{"formula": "amorphous HfO2 layer between (001)-oriented Ti3AlC electrodes", "case": "Al atom (bonded to 7 Ti at 2.64 to 2.84 Å, 1 Al at 2.83 Å and 1 Hf at 3.12 Å; bonded to the added Al; in the electrode's outer plane) at Al on Ti's site (in the electrode's outer plane) in a stack", "xc": "PBEsol ΔSCF on r2SCAN geometries", "remark": "atoms' shifts narrowly missed their lab check; one small model of the interface; the stack's own moments are left out", "Al 2p core-level binding energy referenced to EF and calibrated against one experimental peak [eV]": 72.04}